Crystal  Symmetry  Case  Theory  Remark  Result
perovskite CaTiO3 with 1 K for Ca and 1 Ta for Ti per 8 formula units  -  single quasirandom supercell with P1 symmetry at zero stress  HSE06 on r²SCAN+rVV10 geometries  not checked against measurements  computed energy gap 3.9 eV
freestanding (001)-oriented HfO2 thin film 6 cation layers thick, cut from the ferroelectric orthorhombic Pca2_1 phase  -  polar direction c, 1×2 lateral cell, positive face capped with 2 OH⁻ and negative face with 2 H⁺, 1 Ca atoms on the Hf sublattice and 1 vacant O site per 52 Å² cell, dopants confined to the outermost cation layer of the negative-polarity face  LDA on r²SCAN+rVV10 geometries  not checked against measurements; sensitive to the arrangement of H  change in vacuum-level offset upon doping (positive-polarization face minus negative-polarization face) -0.94 eV
4H-SiC  P63mc  Mg on Si's site next to N on C's site, 4H polytype, charge +1, spin 1, on the hexagonal site of C and the quasi-cubic site of Si, about Cs symmetry, nucleus: Si with 4 C at 1.85 to 1.88 Å, 1.85 Å from the atom with the most spin, mean of 2 alike, the higher in isotropic coupling's size of 2 such  r²SCAN on HSE06 geometries  the isotropic part lacks core polarization  ²⁹Si isotropic hyperfine coupling constant 12.6 MHz; anisotropic ²⁹Si hyperfine constant b (A∥ = a + 2b) 0.31 MHz
(101) surface of α-cristobalite SiO2 with a single-silanol density of 4.9 nm⁻²  -  C atom (in C12H15Hf; bonded to 3 H and C; one of 2 alike) of the adsorbed product of the step O-Hf(MeCp)2(OMe)* → O-HfH(MeCp)2* + H2C=O (earlier: Hf(MeCp)2Me(OMe) binds at O-H and loses Me as CH4), adsorbate coverage of 0.61 per nm²  PBEsol ΔSCF on r²SCAN+rVV10 geometries  not checked against measurements; the product may have lower forms  core-level C 1s binding-energy shift (relative to C bonded to 3 H and C in gaseous Hf(MeCp)2Me(OMe)) 0.08 eV
rock-salt SrO supercell with 1 of its 16 Sr atoms replaced by Ba  -  stress-free, space group Im-3m, pseudocubic axes a ≤ b ≤ c, single domain at 0 K and fixed strain  LDA  the same calculation in r2SCAN+rVV10 missed its lab check  average static dielectric constant 20.5; a-axis static dielectric constant 20.5; static dielectric constant along b 20.5; static k value in the c direction 20.5
hydroxylated wurtzite ZnO(0001) surface with 5.6 OH per nm² in bridge sites  -  Si atom (in Cl5Si2; bonded to 3 Cl and Si) of reacted Si2Cl6 (split into Cl5Si2 (on O) and Cl (on Zn)), adsorbate coverage of 0.92 per nm²  r²SCAN+rVV10  the slab has an unscreened polarization field; other products may be lower  shortest Si-Cl bond distance 2.04 Å; length of the longest silicon–chlorine bond 2.08 Å; Si-Si bond distance 2.34 Å; Δz above the uppermost heavy atom of the adsorbate-free surface 2.8 Å
cubic tantalum monocarbide  Fm-3m  under uniaxial tension along [111], all other stress components relaxed  r2SCAN  -  transverse strain ε_[1-10] under an applied tensile strain of 1% -0.3 %; transverse strain ε_[1-10] under an applied tensile strain of 2.5% -0.6 %; transverse strain ε_[1-10] under an applied tensile strain of 5% -1.2 %; transverse strain ε_[1-10] under an applied tensile strain of 7.5% -1.7 %; transverse strain ε_[1-10] under an applied tensile strain of 10% -2.2 %
a-InZnO (In:Zn = 1:2)  -  O atom (bonded to 1 In and 3 Zn; 3.09 Å from the defect) at an O vacancy holding one H (charge -1; as H on metal; the missing O was bonded to 4 Zn; nearest metals Zn at 1.6 Å, Zn at 1.6 Å, Zn at 1.8 Å, Zn at 2.1 Å and Zn at 3.3 Å)  r2SCAN  not checked against measurements; a learned potential made the glass; it may ionize in a larger cell; metals trap two of the electrons, and in HSE06 such forms are almost never as stable as charge +1; without the cell's charged background, about 0.2 eV higher per unit of positive charge; with the core hole its sign may differ  initial-state chemical shift of the O 1s binding energy from its mean in the defect-free film -0.32 eV; defect-induced initial-state shift in the O 1s binding energy of the same atom -0.06 eV
alpha-gallium(III) nitride  -  W at the Ga position, charge +2, spin 1/2, about Cs symmetry, nucleus: Ga with 4 N at 1.91 to 2.06 Å, 3.2 Å from the atom with the most spin, mean of 2 alike  HSE06  -  ⁶⁹Ga quadrupole coupling constant 37.0 MHz; quadrupolar asymmetry parameter η_Q 0.25; Voronoi spin population of the atom 0.004 electrons; s-orbital spin population in the atom's PAW sphere 0.002 electrons; net p-electron spin within the atom's projector augmented-wave sphere 0.002 electrons
rutile germanium oxide  -  Zn at the Ge position, charge +1, spin 3/2, about C2h symmetry, nucleus: O with 2 Ge at 1.86 Å and 1 Zn at 1.95 Å, 2.84 Å from the atom with the most spin, mean of 2 alike  HSE06  -  ¹⁷O HFC principal value A_ii (lowest in magnitude) -4.21 MHz; ¹⁷O HFC principal value A_ii (second largest in magnitude) -6.44 MHz; ¹⁷O HFC principal value A_ii (greatest in magnitude) -28.2 MHz; core contribution to the ¹⁷O Fermi contact term 7.18 MHz
surface reaction cyclo[CH2CH2CH2CH2CH2CH2](ads) → cyclo[CH2CH2CH2CH2CH2CH](ads) + H(ads) on Ti5Si3(0001) with mixed Si/Ti termination  -  -  rev-vdW-DF2  the program warned about an electronic state  C-H separation at the saddle point for the dissociating bond 1.49 Å; magnitude of the TS imaginary frequency with the slab atoms held fixed 883 1/cm; net adsorbate charge at the transition state from Bader analysis -0.54 e; zero-point energy correction to the forward activation energy -0.10 eV
clean InAs(110) slab  -  band of the As-Si stretch of Si bonded to As and three C (one mode per cell) at the reacting site after the step SiMe3(NMe2) → SiMe3* + NMe2*, 1.6 nm² per periodic cell  rev-vdW-DF2  the product may have lower forms  ⟨d⟩ of the stretching bonds 2.387 Å
cyclo[C(CH3)(SiH3)CHCHCHCH] adsorbed on Si-terminated ZrSi2(021) (axes c < a < b)  -  -  rev-vdW-DF2  -  shortest Si(adsorbate)–Si(surface) bond length 2.54 Å; minimum bond length from adsorbed-species silicon to surface zirconium 2.90 Å; minimum bond length from adsorbed-species hydrogen to surface zirconium 2.00 Å; minimum bond length from adsorbed-species carbon to surface silicon 1.97 Å; minimum bond length from adsorbed-species carbon to surface zirconium 2.73 Å; max. C-C bond length (adsorbate) 1.55 Å
bare monoclinic HfO2(001)  -  etch step *HfCl + HCl(g) → *HfCl-Cl + H (on 1 O), where Cl is shared with Hf (HCl splitting its H-Cl bond; once the site has reacted with 1 HCl), 1.06 nm² cell  transition-state theory on RPBE//r²SCAN+rVV10  not checked against measurements; the surface is metastable, as it has a lower form  log10 of the pseudo-first-order rate constant in s⁻¹ per free site, from the gas at 1 Torr and 25 °C -5.5; log10 of the pseudo-first-order rate constant in s⁻¹ per free site, from the gas at 1 Torr and 250 °C -2.1; log10 of the pseudo-first-order rate constant in s⁻¹ per free site, from the gas at 1 Torr and 600 °C -0.3
wurtzite aluminum nitride  P63mc  complex formed by Zn at the Al position and Be at the Al position, charge -1, spin 1/2, about Cs symmetry, nucleus: N with 1 Be at 1.84 Å and 3 Al at 1.87 Å, 2.78 Å from the atom with the most spin  PBEsol on HSE06 geometries  -  ¹⁴N isotropic hyperfine coupling constant 8.79 MHz; nitrogen-14 anisotropic hyperfine parameter (A∥ − a)/2 5.54 MHz; ¹⁴N quadrupole coupling constant e²qQ/h 0.95 MHz; Voronoi spin population of the atom 0.111 electrons
interface-adjacent O vacancy for o-HfO2(100) on a-Al2O3  -  z = 4.2 Å into a-Al2O3 (z = 0 at interface 1), bonding neighbors: 3 Al  HSE06  one site in one model; this method missed its lab check  one third of the trace of the 27Al hyperfine tensor A, atom with the most spin, charge state +1 799.3 MHz
diamond-cubic germanium  -  substitutional Ru, at the measured lattice, charge -1, spin 1/2, about C3v symmetry, nucleus: Ge with 4 Ge at 2.44 to 2.45 Å, 6.1 Å from the atom with the most spin, mean of 3 alike  HSE06  sensitive to the k-mesh; rough, as it's sensitive to the k-mesh; the isotropic part lacks core polarization  smallest-magnitude principal value of the ⁷³Ge hyperfine tensor -21.1 MHz; intermediate-magnitude principal value of the ⁷³Ge hyperfine tensor -21.6 MHz; ⁷³Ge A-tensor eigenvalue of largest magnitude -23.1 MHz
reaction RhCp(CO)2* + O* → Rh(cyclo[CCHCHCHCH])(CO)2* + OH* on Rh(100)  -  -  rev-vdW-DF2  -  C-H separation at the saddle point for the dissociating bond 1.36 Å; length of the forming H-O bond in the transition state 1.28 Å; magnitude of the TS imaginary frequency with the slab atoms held fixed 1496 1/cm; net adsorbate charge at the transition state from Bader analysis -0.85 e; zero-point energy correction to the forward activation energy -0.03 eV
diamond (carbon)  -  substitutional Mo, +2 charge state, Mo displaced from the lattice site on relaxation, without phonon–carrier scattering  r²SCAN + T-matrix and Boltzmann transport  this method missed its lab check on dopants that give free carriers  phonon thermal conductivity at room temperature and a defect density of 1 × 10¹⁷ cm⁻³ 2300 W/m·K; phononic thermal conductivity at room temperature with 1 × 10¹⁸ defects per cubic centimeter 2080 W/m·K; phonon thermal conductivity at room temperature and a defect density of 1 × 10¹⁹ cm⁻³ 1260 W/m·K; phonon thermal conductivity at room temperature and a defect density of 1 × 10²⁰ cm⁻³ 397 W/m·K
a Si vacancy near the interface of Al2O3 on Si(001)  -  4.6 Å into the Si from interface 1, the upper (001) face of Si against Al2O3, at a site bonded to 4 Si  HSE06  one site in one model; the defect moves or rebonds away from this site; a nearby site is lower; a lower state of another sort isn't counted; includes a wider rearrangement of the stack; not converged with the cell's size; this method missed its lab check; includes rebonding  ΔQ between the relaxed geometries of charge states 0 and -2 15.4 amu^½ Å
reaction Ni(Me-amd)2* → Ni(Me-amd)* + Me-amd* on Al-terminated Ni2Al3(10-11)  -  Me-amd: N,N'-dimethylacetamidinate  RPBE//rev-vdW-DF2  this method puts whole depositions too far uphill  Δ_rE for separately adsorbed species -1.51 eV
In-Ga-Zn oxide (amorphous, 3:1:1 metal atomic ratio)  -  In atom (bonded to 5 O at 2.06 to 2.29 Å), quenched, defect-free, sample ID 6  HSE06 on r²SCAN geometries  such values missed their lab check, which had only other elements; a learned potential made the glass  ¹¹⁵In nuclear quadrupole coupling constant (C_Q) 173 MHz
hexagonal Al3Zr4  P6/mmm  randomly placed Al atoms on Zr sites, 11% of Zr sites, equivalent to 6.2 per 100 total lattice sites, no thermal vibrations, isotropic average  PBEsol + Kubo-Greenwood  -  residual (zero-temperature) resistivity 106 μΩ-cm; residual electrical resistivity normalized by defect concentration 17 μΩ cm per % of sites
the gas-phase protolysis SiH2Cl2 + CH3SH → SiHCl2SCH3 + H2  -  -  ωB97M-V//ωB97X-D3(BJ)  this method missed its lab check on activation energies  enthalpy of activation at 298 K (singlet pathway, from separated reactants) 175.9 kJ/mol
hydroxylated monoclinic ZrO2 (-111) facet with 4.5 μ-OH groups per nm²  -  surface Zr atom (bonded to 6 O, and to N of the adsorbate; 1.4 Å below the adsorbate-free surface's top heavy atom; one of 2 alike) beside intact adsorbed Ti(NMe2)4, adsorbate coverage of 0.75 per nm²  PBEsol ΔSCF on r²SCAN+rVV10 geometries  its lab check passed, but had no case like this; its calibration, in a metal, may not carry over; a bond of the surface opens; less sure for a transition metal in a compound  Zr 3d5/2 binding energy (referenced to the vacuum level of the adsorbate-free surface, calibrated to one measured line) 185.51 eV
perovskite CaTiO3 with 2 Bi substituting for Ca and 1 Ca vacancy per 8 formula units  -  lowest-energy configuration found, zero stress, space group Pm, pseudocubic axes with a ≤ b ≤ c  r²SCAN+rVV10  not checked against measurements; the perovskite cell's tilts and polarity may come from its cation order  average bond angle at the anions bridging octahedra 154.3 degrees; max(abs(α − 90°), abs(β − 90°), abs(γ − 90°)) 1.0 degrees
reaction SiFN(CH3)2* → N(CH3)2* + SiF* on Mo/Si-terminated tetragonal MoSi2(110)  -  -  optB88-vdW//rev-vdW-DF2  not checked against measurements  Δ_rE for separately adsorbed species 0.45 eV
amorphous InGaZnO4 generated with a cooling rate of 3 K/ps  -  O atom (bonded to 1 Ga and 2 Zn; to 2 Ga and 2 Zn without the defect; 3.71 Å from the defect) at an O vacancy holding two H (charge +2; as one H on metal and a hydroxyl; the missing O was bonded to 2 In and 2 Zn; nearest metals In at 2.1 Å, In at 2.1 Å, Zn at 2.2 Å, Zn at 2.5 Å and Ga at 3.4 Å)  LAK on r²SCAN geometries  such values missed their lab check; a learned potential made the glass  C_Q (e²qQ/h) of ¹⁷O 4.35 MHz
gaseous NbCl5(C2H4)  -  name: pentachloro(ethylene)niobium  ωB97X-D3(BJ)  -  max. bond angle Cl-Nb-Cl 169 degrees
orthorhombic rhodium silicide  Pnma  interstitial Ar (Ar_i) diffusion, stable configuration: substitutional Ar on the Si sublattice plus the ejected Si atom  r²SCAN+rVV10 on rescaled r²SCAN geometries  not checked against measurements; the small cell strains the interstitial, raising its energy; the small cell strains the saddle, raising its energy; a lower path may have been missed  migration energy E_m along [010] excluding zero-point energy 1.56 eV; diffusion barrier along [010] with r2SCAN zero-point correction 1.55 eV
the gas-phase dissociative ionization e⁻ + AsCl2(NiPr2) → AsCl2 + NiPr2⁺ (rearranged) + 2 e⁻  -  -  B2GP-PLYP-D3(BJ)//ωB97X-D3(BJ)  not checked against measurements  0 K thermochemical threshold energy 7.19 eV
C2H5 adsorbed on Ir(111) precovered with 11.6 F per nm²  -  1.03 nm² cell  optB88-vdW//rev-vdW-DF2  the same calculation in rev-vdW-DF2 missed its lab check on clean surfaces  formation energy w.r.t. CH4(g) + H2(g) 0.15 eV; adsorption energy relative to that on the clean surface (positive = destabilized) -0.60 eV